DFT results

According to DFT-PBEsol, CoPdSn2 (space group P-3m1) (on the lattice of CoCuSn2) has a ρλ figure of merit for basal-plane transport of 7.227 10⁻¹⁶ Ω m² and a ρλ product along [001] of 17.41 10⁻¹⁶ Ω m².